r2SCAN+rVV10 run on BaCrSe2 (space group P4/nmm) finished: density of states at the Fermi energy = 0.058 per eV per atom